First-principles data

| Crystal | Symmetry | Case | Theory | Magnetic moment of Ru [μB] |
|---|---|---|---|---|
| hexagonal dipalladium silicide | P-62m, no. 189 | Ru substituting for Si (RuSi), energetically preferred site among the inequivalent ones | optB86b-vdW on r2SCAN geometries | 0 |